DFT results

loss of a C atom from CCHC* to the Ru(0001) surface, leaving CHC* + C* by rev-vdW-DF2 => carbon–carbon distance in the transition structure (bond being broken) 1.90 Å, abs(ν_imag) at the TS, rigid slab 325 cm⁻¹, net charge on the adsorbate at the saddle point (Bader partitioning) -1.12 e, ZPE difference between transition state and initial state -0.08 eV
scission of surface-bound CHCCHCCH into surface-bound CHCCH and CHC on Mo(110) by rev-vdW-DF2 (remark: the barrier may be too low, as DFT didn't follow the whole path) => carbon–carbon distance in the transition structure (bond being broken) 2.08 Å, abs(ν_imag) at the TS, rigid slab 47 cm⁻¹, net charge on the adsorbate at the saddle point (Bader partitioning) -2.67 e, ZPE difference between transition state and initial state -0.09 eV
scission of surface-bound CHCHO into surface-bound HCO and CH on Rh(111) by rev-vdW-DF2 => carbon–carbon distance in the transition structure (bond being broken) 1.81 Å, abs(ν_imag) at the TS, rigid slab 485 cm⁻¹, net charge on the adsorbate at the saddle point (Bader partitioning) -0.53 e, ZPE difference between transition state and initial state -0.08 eV
loss of a C atom from CCHCHCCHO* to the Ir(111) surface, leaving CHCHCCHO* + C* by rev-vdW-DF2 => carbon–carbon distance in the transition structure (bond being broken) 2.26 Å, abs(ν_imag) at the TS, rigid slab 180 cm⁻¹, net charge on the adsorbate at the saddle point (Bader partitioning) -0.85 e, ZPE difference between transition state and initial state -0.04 eV
the reaction CHC(CH)CH* → CHCCH* + CH* on Si-terminated hexagonal MoSi2(10-11) by rev-vdW-DF2 (remark: the surface itself rearranges) => carbon–carbon distance in the transition structure (bond being broken) 2.13 Å, abs(ν_imag) at the TS, rigid slab 375 cm⁻¹, net charge on the adsorbate at the saddle point (Bader partitioning) -3.02 e, ZPE difference between transition state and initial state -0.12 eV
scission of surface-bound CHCHCHCHCHCHCC into surface-bound CHCHCHCC and CHCHCH on Cu(111) by rev-vdW-DF2 => carbon–carbon distance in the transition structure (bond being broken) 2.30 Å, abs(ν_imag) at the TS, rigid slab 197 cm⁻¹, net charge on the adsorbate at the saddle point (Bader partitioning) -1.52 e, ZPE difference between transition state and initial state -0.09 eV
scission of surface-bound CHCOH into surface-bound COH and CH on Ni(111) by rev-vdW-DF2 => carbon–carbon distance in the transition structure (bond being broken) 1.87 Å, abs(ν_imag) at the TS, rigid slab 505 cm⁻¹, net charge on the adsorbate at the saddle point (Bader partitioning) -0.56 e, ZPE difference between transition state and initial state -0.06 eV